Computed values

CdKI<sub>3</sub> (Pm-3m), 4 GPa by DFT (r2SCAN) (remark: without LO-TO splitting) → top zone-centre optical mode 169 1/cm